Bi3 In2 Sb1 (space group P-6m2) (uniaxially strained by -3% along [0001]) was studied in DFT-PBEsol (remark: doubtful: the k-mesh, or the interpolation on it, may be too coarse), where its average DOS within approximately ±0.2 eV of the Fermi level equals 0.492 states/eV per atom, its strain-induced change in total energy equals 8.626 meV/atom and its uniaxial stress (tension positive) equals -3.620 GPa.
Hf3 Pt1 Sb2 Zr3 (space group P-62m) ((0001)-plane biaxial strain: +2%) was studied in DFT-r2SCAN (remark: doubtful), where its strain-induced change in total energy equals 12.63 meV/atom.
Within DFT-HSE06, As1 Ca2 P1 Pb1 Sn1 (space group P4mm) ((001)-plane biaxial strain: +1%) is found to have a cell volume per atom of 27.8 Å^3/atom.
Within DFT (LDA), Cs1 Na2 Se4 Ta1 (space group I-42m) is found to have a formation energy from the elements of -1.00 eV/atom.
NpNi2Si2 (space group I4/mmm) (+2.25% biaxial strain in the (110) plane) was studied in WC, where its magnetic moment per atom equals 0.00 μB per atom.
Ag1 Al1 Cd2 S4 (space group Aem2) was studied in DFT-PBEsol, where its cell volume per atom equals 22.7 Å^3/atom.
Within vdW-DF-cx, C3 Hf5 P2 (space group R-3m) is found to have an average DOS within approximately ±0.2 eV of the Fermi level of 0.312 states/eV per atom.
Within r²SCAN+rVV10, NbMoTe4 (space group Amm2) (+1.6% uniaxial strain along [100], other dimensions held) is found to have a ⟨d<sub>NN</sub>⟩ of 2.745 Å, a distance from niobium to the closest atom in its first coordination shell of 2.790 Å and a first-shell Nb bond distance (max.) of 2.798 Å.
Cs1 Se4 Tl1 Y2 (space group P-6m2) was studied in MS2, where its calculated electronic band gap equals 1.86 eV.
Within DFT-r2SCAN, Ac1 Fe1 H6 K1 (space group P3m1) is found to have an electron effective mass of 1.04 m₀.
Within DFT-r2SCAN, Ge2 Hf1 O8 Si1 (space group C2/m) is found to have a formation energy from the elements of -2.56 eV/atom.
Cu4 Gd1 Sc1 (space group Pnnm) was studied in DFT-PBEsol, where its D<sub>calc</sub> equals 7.795 g/cc, its ⟨d<sub>NN</sub>⟩ equals 2.562 Å, its cell length a equals 7.112 Å, its lattice constant b equals 8.395 Å and its lattice parameter c equals 6.514 Å.
Within r²SCAN+rVV10, ordered Mn<sub>3</sub>Si<sub>0.5</sub>Ge<sub>0.5</sub>C (space group I-42m) ((001)-plane biaxial strain: +1%) is found to have a cell volume per atom of 11.5 Å^3/atom.
Within PET-OMat-S (machine-learned potential), Al1 H6 Rh1 (space group R-3m) is found to have a formation energy from the elements of 0.23 eV/atom.
Co1 Mn1 (space group Pm-3m) (uniaxially strained by +4.5% along [001]) was studied in PBEsol+SOC, where its average DOS within approximately ±0.2 eV of the Fermi level equals 0.942 states/eV per atom, its maximum local spin moment equals 2.759 Bohr magnetons and its maximum on-site orbital magnetic moment (absolute value) equals 0.041 Bohr magnetons.
ordered In<sub>0.6</sub>Ga<sub>0.4</sub>Sb<sub>0.8</sub>As<sub>0.2</sub> (space group I-4m2) was studied in DFT-HSE06, where its calculated smallest valence-to-conduction band gap at the same k-point equals 0.204 eV.
Within DFT-r2SCAN, Co7 Mn1 Ni2 (space group P3m1) is found to have a calculated electronic band gap of 0.00 eV.
Within BEEF-vdW, Pd1 Pt3 S8 (space group R-3m) is found to have a directional harmonic mean hole mass ⟨1/m<sub>h</sub>*⟩⁻¹ of 1.639 m₀.
Cu2HgSiS4 (space group I-42m) (at 4 GPa) was studied in r²SCANh, where its calculated smallest valence-to-conduction band gap at the same k-point equals 1.571 eV.
SnPbMg2Se2Te2 (space group P3m1) (-1% biaxial strain in the (0001) plane) was studied in DFT (LDA), where its directional harmonic mean hole mass ⟨1/m<sub>h</sub>*⟩⁻¹ equals 0.493 m₀.
Within PET-OMat-S (machine-learned potential), Cr1 Ir3 (space group Pm-3m) is found to have a formation energy from the elements of -0.21 eV/atom.
InB4N2P3 (space group R3m) was studied in optB88-vdW, where its calculated electronic band gap equals 0.00 eV.
Fe1 Mn1 Ni5 Pt1 (space group P4/mmm) was studied in DFT-r2SCAN, where its average DOS within approximately ±0.2 eV of the Fermi level equals 0.487 states/eV per atom, its spin polarization near the Fermi level equals -39.35 % and its maximum local spin moment equals 3.651 Bohr magnetons.
S1 Se1 Sn6 Te4 (space group Cm) was studied in DFT-r2SCAN (remark: doubtful: it relaxed to a cell whose proportions differ from the given one's by over 8%), where its formation energy from the elements equals -0.23 eV/atom.
ordered PbS<sub>0.25</sub>Se<sub>0.5</sub>Te<sub>0.25</sub> (space group Cccm) was studied in GFN1-xTB (tight binding), where its transverse elastic wave velocity in the polycrystal equals 2.291 km/s and its Debye temperature (elastic) equals 255.8 K.
Within PET-OMat-S (machine-learned potential), As1 Ba1 K1 (space group P-62m) is found to have a lowest ω<sub>opt</sub>(Γ) (< 0 if imaginary) of 41.73 1/cm.
Within DFT-r2SCAN, Mn6BGe2 (space group P-62m) (+0.5% uniaxial strain along [11-20]) is found to have an average DOS within approximately ±0.2 eV of the Fermi level of 0.473 states/eV per atom, a spin polarization near the Fermi level of -37.55 %, a maximum local spin moment of 3.375 Bohr magnetons, a strain-induced change in total energy of 0.180 meV/atom and a uniaxial stress (tension positive) of 0.990 GPa.
Al2 Ba1 O6 Sc1 (space group R-3) was studied in SCAN, where its average DOS within approximately ±0.2 eV of the Fermi level equals 0.925 states/eV per atom.
Cr2 Rh1 Ta3 (space group P4/mmm) was studied in DFT-r2SCAN, where its cell volume per atom equals 15.1 Å^3/atom.
Ag3 Cu3 Sn2 (space group Pmmm) was studied in DFT-PBEsol, where its lowest ω<sub>opt</sub>(Γ) (< 0 if imaginary) equals 58.19 1/cm.
Within DFT (LDA), Ga2 Ge1 O6 Zn1 (space group P-6m2) (using the ZnIn<sub>2</sub>GeO<sub>6</sub> cell parameters) is found to have a calculated electronic band gap of 0.00 eV.
Within DFT-r2SCAN, In1 Ir2 Mo1 (space group P4/mmm) is found to have a D<sub>calc</sub> of 15.69 g/cc, a ⟨d<sub>NN</sub>⟩ of 2.747 Å, a cell length a of 2.870 Å, a lattice parameter c of 7.648 Å and an average distance from the In site to its 12 nearest neighbors of 2.873 Å.